## D022 NbPd3 (I4/mmm)
DFT (r2SCAN) results
DOS within ~0.4 eV of EF: 0.477 states/eV per atom

## Zr₃Ge (I-4, tetragonal), Nb(Zr) center (13-fold site), 8.33% Nb doping
hybrid DFT (HSE06) results
DOS within ~0.4 eV of EF: 0.688 states/eV per atom

## D022 Al₃V (I4/mmm, tetragonal), As(V) center, on 1 of 9 sublattice sites
DFT (r2SCAN) results
DOS within ~0.4 eV of EF: 0.312 states/eV per atom

## AgPd₂La₃ (R-3c, rhombohedral)
hybrid DFT (HSE06) results
DOS within ~0.4 eV of EF: 0.739 states/eV per atom

## Al₂Ag₃Sc (P6₃/mmc, hexagonal), Hf(Sc) center, on 1 of 6 sublattice sites
DFT (r2SCAN) results
DOS within ~0.4 eV of EF: 0.405 states/eV per atom

## GaZn₅Ca₆ (Cmmm, orthorhombic)
DFT-PBEsol results
DOS within ~0.4 eV of EF: 0.610 states/eV per atom

## InZn₂Au₂ (P4/mbm, tetragonal)
DFT (LDA) results
DOS within ~0.4 eV of EF: 0.295 states/eV per atom

## Cu₃AgSr₂Sb₄ (P-4m2, tetragonal), neutral V(Sr) center, 40-site supercell
DFT (r2SCAN) results
DOS within ~0.4 eV of EF: 0.337 states/eV per atom